Mg3Pt3Al2 in #71 was studied in r2SCAN, where its volume equals 15.6 Å³/atom.
LaZrPd6 in #123 (+1.5% strain applied along the [100] axis) was studied in MACE-MPA-0 (machine-learned potential), where its volume equals 17.8 Å³/atom.